Simulation summary

Crystal  Space group  Method  Energy offset between the first and second valence bands [eV]
SrZnOS (strontium zinc oxysulfide)  Cmcm  r²SCAN  0.34
Sr3Ga10GeO20  C2/m  r²SCAN  0.06
Sr3Ca3As4P2  P-62m  r2SCAN+rVV10  0.00
Li2SrSnO4  I-42m  r²SCAN  0.00
HoScS3  Pnma  r²SCAN  0.10
CaTeO4 (calcium tellurate)  Pbcn  r²SCAN  0.00
Na6Hf2O7  P-1  r²SCAN  0.01
Bi3AuO6  Cmc21  r²SCAN  0.15
LaYCu2O2S2  P4mm  r²SCAN  0.00
Ca(PF6)2 (calcium hexafluorophosphate)  P-4m2  r2SCAN+rVV10  0.00
SrAc2H8  Immm  r²SCAN  0.93
CsVH2Br8  P-1  r2SCAN+rVV10  0.02
NaCaPS4  P21/m  r²SCAN  0.08
RbC6HO4Cl2·2H2O  P21/c  r2SCAN+rVV10  0.00
Ca2InGaS5  Cmc21  r²SCAN  0.02
Fr4AgBr3  Cmmm  r2SCAN+rVV10  2.23
K3AuGe4  Pmmn  r²SCAN  0.00
Na2TmYTe4  P2/m  r2SCAN+rVV10  0.00
CsKS3  Cmc21  r2SCAN+rVV10  0.00
Sr6Si2NH  P21/c  r2SCAN+rVV10  0.00
CsCl2  I4/mmm  r2SCAN+rVV10  0.12
Li3ScSe3  R-3  r²SCAN  0.24
KAuGeS3  P21/c  r2SCAN+rVV10  0.00
TaP4S5Cl5  P-1  r2SCAN+rVV10  0.07